TiIr3O8 (space group C2/m), at 10 GPa; DFT (PBEsol); lattice constant a: 8.880 Å; lattice constant b: 6.152 Å; lattice constant c: 4.467 Å; density: 10.24 g/cm³; mean distance to the nearest neighbour: 1.929 Å; shortest distance from Ir to its first shell of neighbours: 1.926 Å